First-principles data

Calculations on Si on Hf's site next to Ta on Hf's site in HfO2 in Pca21 (charge -2, spin 1/2, about C1 symmetry, nucleus: O with 3 Hf at 2.09 to 2.25 Å and 1 Ta at 2.21 Å, 2.21 Å from the atom with the most spin) with HSE06 (remark: the electron may be partly the host's own) yield an isotropic part of the ¹⁷O hyperfine tensor of 0.55 MHz, an A_dip(¹⁷O) (A∥ = A_iso + 2A_dip) of -4.00 MHz, a nuclear quadrupole coupling constant of ¹⁷O of -1.73 MHz, an asymmetry parameter η of 0.15, a Voronoi atomic spin population ρ of 0.036 electrons and a PAW-sphere p spin population of the atom of 0.008 electrons.
With PBEsol on HSE06 geometries, we obtain for the complex formed by an Al monovacancy and a N dopant on an O site in theta-Al2O3 (charge +1, spin 1/2, on the Al site with 4 O at a mean 1.77 Å and the O site with 3 Al at a mean 1.83 Å, about C1 symmetry, nucleus: O with 3 Al at 1.74 to 1.90 Å, 2.63 Å from the atom with the most spin) an isotropic part of the ¹⁷O hyperfine tensor of -8.33 MHz, an A_dip(¹⁷O) (A∥ = A_iso + 2A_dip) of -3.85 MHz, a nuclear quadrupole coupling constant of ¹⁷O of 2.89 MHz and a Voronoi atomic spin population ρ of 0.023 electrons.
With r2SCAN on HSE06 geometries, we obtain for a vanadium dopant on a Zr site in monoclinic ZrO2 (charge 0, spin 1/2, about C1 symmetry, nucleus: O with 3 Zr at 2.14 to 2.34 Å and 1 V at 2.23 Å, 2.23 Å from the atom with the most spin) (remark: in a test radical the isotropic part was over 25% off the all-electron value) an isotropic part of the ¹⁷O hyperfine tensor of 0.56 MHz and an A_dip(¹⁷O) (A∥ = A_iso + 2A_dip) of -1.90 MHz.